Co5 Mo1 Ti6 (space group Immm), gap: HSE06, wavelength: 193, period: 100, width: 30, height: 150 by r2SCAN, with independent particles -> 193 nm refractive index (RI) of the film 0.89, film extinction coefficient at 193 nm 2.34
Ga3AlN4 (space group Pm) by HSE06, on the structure from r2SCAN, of the electrons alone, at long wavelengths -> HSE06 birefringence 0.031, index of refraction calculated with HSE06 2.206
Mg1 Pd1 Te1 (space group F-43m) by r2SCAN+rVV10 -> ρ 6.75 g/cm³, energy relative to competing phases 28 meV atom⁻¹, E_coh per atom 3.66 eV/atom, D(E_F) 0.03 per eV per atom
Ge4 Lu1 Zr1 (space group Amm2) by DFT-r2SCAN -> volume 19.1 Å³ per atom